Simulation summary

Compound & Case & Method & Remark & Result \\
\hline
Pca2_1 ZrO$_{2}$ (011) slab in vacuum (6 cation layers) & polar along c, each face carrying 3 H$_{2}$O per 38 Å² cell, with 1 H⁺ fewer on the positive face and 1 more on the negative face & r²SCAN+rVV10 & not checked against measurements & mean bond length of O bound to 3 cations (at the polarization's positive face) 2.12 Å; mean Bader charge of O bound to 3 cations (at the polarization's positive face) -1.31 e; mean bond length of OH bound to 1 cation (at the polarization's positive face) 2.08 Å; mean Bader charge of OH bound to 1 cation (at the polarization's positive face) -0.69 e; mean bond length of OH bound to 2 cations (at the polarization's positive face) 2.18 Å; mean Bader charge of OH bound to 2 cations (at the polarization's positive face) -0.71 e \\
a free-standing (101) film of 4 cation layers cut from anatase (I41/amd) TiO2 & 2×1 cell, with 1 × (O replaced by 2 F) on each face per 39 Å² cell & r²SCAN+rVV10 & not checked against measurements & mean bond length of O bound to 3 cations (at the surface) 1.96 Å; mean Bader charge of O bound to 3 cations (at the surface) -1.19 e \\